DFT results

Task: estimate the B2GP-PLYP-D3(BJ)//ωB97X-D3(BJ) result for the dissociative attachment process e + TiOF2 → F⁻ + TiOF in the gas phase (remark: not checked against measurements).
Answer: thermochemical threshold energy at 0 K 3.09 eV

Task: estimate the RPBE result for a 2-atom Fe cluster on bare TiN(100) (lowest form found, unreacted with the surface) (remark: the same calculation in r2SCAN+rVV10 missed its lab check).
Answer: binding energy per atom against isolated adatoms (positive if bound) 0.53 eV, energy to detach one atom as an isolated adatom 1.06 eV, energy per atom relative to the bulk metal 1.88 eV and binding energy per atom against free atoms (positive if bound) 2.39 eV

Q: What does RPBE give for the Zr atom adsorbed on Si-terminated C49-ZrSi2(021) (outermost atoms shifted to the lowest-energy configuration found without enlarging the as-cut cell) (remark: the same calculation in r2SCAN missed its lab check on pure metals' adatoms; uses lower magnetic states in which it wasn't relaxed)?
A: The migration barrier (along [100]) is 0.94 eV and the activation energy of diffusion, formation plus migration (along [100], stoichiometric crystal at 300 °C) is 2.82 eV.

Q: What does DFT (LDA) give for the polar Pca2₁ phase of Hf0.5Zr0.5O2 with 6.25 cat.% Ce ((111)-oriented film, ε = -3% (biaxial), one Hf15Zr15Ce2O64 special quasirandom structure, monodomain, x1 along the long cell axis, x3 along P referenced to fluorite) (remark: not checked against measurements)?
A: The piezoelectric constant e33 is -2.69 C/m², the piezoelectric constant e31 is -0.87 C/m², the piezoelectric constant e32 is -1.87 C/m², the piezoelectric constant e15 is 0.00 C/m² and the piezoelectric constant e24 is 0.90 C/m².

Task: estimate the scalar-relativistic r2SCAN result for a pair of neutral Rb and Zr atoms in vacuum (lowest electronic state found, head-on collision, vs. center-of-mass energy) (remark: not checked against measurements; r2SCAN's free Zr atom has a configuration that isn't the lowest in CCSD(T)).
Answer: distance of closest approach (at 1 eV) 2.358 Å, distance of closest approach (at 3 eV) 2.098 Å, distance of closest approach (at 10 eV) 1.793 Å, distance of closest approach (at 30 eV) 1.503 Å and distance of closest approach (at 100 eV) 1.181 Å

Q: What does DFT (r2SCAN) give for Te substituting for Ru at the I2 intrinsic stacking fault on (0001) in hexagonal ruthenium (P63/mmc, No. 194)?
A: The Bader charge of Te (on the site nearest the fault plane) is 0.08 e, the distance from Te to its nearest atom (on the site nearest the fault plane) is 2.743 Å, the Bader charge of Te (far from the fault) is 0.16 e, the distance from Te to its nearest atom (far from the fault) is 2.706 Å and the relaxation volume (far from the fault) is 6.2 Å³.

Q: What does rev-vdW-DF2 give for an adlayer of Cp on W(110) (1.14 nm² cell) (remark: a forced packing, past saturation)?
A: The work function (4.4 per nm²) is 3.71 eV and the mean Bader charge per adsorbate (4.4 per nm²) is -0.91 e.

Task: estimate the B2GP-PLYP-D3(BJ)//ωB97X-D3(BJ) result for the gas-phase dissociation Mo(NtBu)(OH) → Mo(OH) + NtBu (remark: not checked against measurements).
Answer: bond dissociation energy at 0 K 5.20 eV

Q: What does r2SCAN on HSE06 geometries give for C_O in baddeleyite (zirconia) (charge +1, spin 1/2, on the O site with 3 Zr at a mean 2.09 Å, about C1 symmetry, nucleus: O with 1 C at 1.38 Å and 3 Zr at 2.13 to 2.80 Å, 1.38 Å from the atom with the most spin) (remark: this charge is never the stable one)?
A: The quadrupole coupling eQVzz/h of ¹⁷O is -7.43 MHz and the net spin on the atom (in its Voronoi cell) is 0.116 electrons.

Task: estimate the ωB97M(2)//PBE0-D3(BJ) result for the gas-phase reaction SiMe(OMe)3 + HF → SiF(OMe)3 + CH4 (remark: not checked against measurements; the barrier from the reactants' complex may be much higher).
Answer: activation enthalpy at 298 K (one step, from separated reactants) 139.5 kJ/mol

Task: estimate the PBE0-D3(BJ)//ωB97X-D3(BJ) result for the gas-phase dissociative ionization e⁻ + AlMe2(NEt2) → AlMe(NEt2)⁺ + CH3 + 2 e⁻ (remark: not checked against measurements).
Answer: thermochemical threshold energy at 0 K 9.17 eV

Q: What does rev-vdW-DF2 give for the elementary step Ta(HBr)(NH)(ad) → Ta(NH)(ad) + HBr(ad) on ε-TaN(10-11) terminated by N atoms?
A: The Ta-Br distance in the transition state (breaking bond) is 3.28 Å, the magnitude of the transition state's imaginary frequency (rigid slab) is 46 cm-1, the net Bader charge on the adsorbate in the transition state is -0.30 e and the zero-point correction to the forward barrier is 0.01 eV.

Task: estimate the ωB97M-V//ωB97X-D3(BJ) result for the abstraction NbF5(g) + CH3(g) → NbF4(g) + CH3F(g) (remark: this method missed its lab check on activation energies).
Answer: activation enthalpy at 298 K (from separated reactants, doublet path) 103.5 kJ/mol

Task: estimate the r2SCAN+rVV10 result for the ligand transfer F* + GeCl4 → Cl* + GeFCl3, which hands Cl to a top Al atom (originally bonded to 3 O and 3 F) on fluorinated (0001)-oriented alpha-phase Al2O3, fluorine areal density 15.3×10¹⁴ cm⁻² (cell area 1.37 nm²).
Answer: Cl-Al distance at the transition state (a bond that the reaction forms) 2.21 Å, Ge-F distance at the transition state (a bond that the reaction forms) 1.94 Å, Ge-Cl distance at the transition state (a bond that the reaction breaks) 2.60 Å, F-Al distance at the transition state (a bond that the reaction breaks) 1.86 Å and lower bound on the transition state's imaginary frequency 94 cm-1

Q: What does PBE0-D4//rev-vdW-DF2 give for solid Cu(C13H17N2)2 (C13H17N2 has SMILES CCN=C(C)C=C([N-]C)c1ccccc1) (molecular solid, P-1, 2 f.u. per primitive cell) (remark: the same calculation in rev-vdW-DF2 missed its lab check on differences between like compounds)?
A: The static sublimation energy (no vibrations) is 148.2 kJ/mol, the sublimation enthalpy at 298 K (estimated as the static energy minus 2RT) is 143.2 kJ/mol and the D4 dispersion part of the static sublimation energy is 173.8 kJ/mol.

Task: estimate the transition-state theory on r2SCAN+rVV10 result for the etch step *Hf + *OH + HF(g) → *Hf-F + H2O(g) (HF turning OH into H2O; once the site has reacted with 1 HF) on clean m-HfO2(001) (cell area 1.06 nm²) (remark: not checked against measurements; a lower path may exist; the products lie above the transition state; the surface is metastable, as it has a lower form).
Answer: log10 of the rate of crossing the barrier in s⁻¹ (from the gas at 1 Torr, per free site, 250 °C) 4.8, log10 of the rate of crossing the barrier in s⁻¹ (from the gas at 1 Torr, per free site, 600 °C) 3.9, log10 of the rate constant of crossing the barrier in s⁻¹ (from the adsorbed state, 25 °C) 2.8, log10 of the rate constant of crossing the barrier in s⁻¹ (from the adsorbed state, 250 °C) 7.1 and log10 of the rate constant of crossing the barrier in s⁻¹ (from the adsorbed state, 600 °C) 9.4